DFT results

When an O atom (neighbours In at 2.17 Å (which has 6 O), In at 2.18 Å (4 O), In at 2.21 Å (6 O), In at 2.25 Å (5 O); 2.41 Å from the defect) at an O vacancy (charge 0; the missing O was bonded to 4 In; nearest metals In at 1.9 Å, In at 1.9 Å, In at 2.3 Å, In at 2.4 Å and In at 3.8 Å) in In-Zn-O in the amorphous phase (In:Zn at. ratio 5:1) is calculated with r2SCAN with a full core hole (remark: such values missed their lab check; a learned potential made the glass; it may ionize in a larger cell), the O K-edge absorption onset shift relative to the same atom without the defect is -0.47 eV and the shift in the center of gravity of the O K-edge absorption relative to the same atom without the defect is -0.22 eV.